Crystal  Symmetry  Method  Result
Ba2SrGa2  P-3m1, No. 164  r²SCAN  nearest neighbours (Sr–Ga) 3.35 Å; nearest neighbours (Ba–Ga) 3.41 Å
Sc2AgZn2  P4/mbm, No. 127  r²SCAN  nearest neighbours (Zn–Zn) 2.57 Å; nearest neighbours (Sc–Zn) 2.75 Å; nearest neighbours (Ag–Zn) 2.77 Å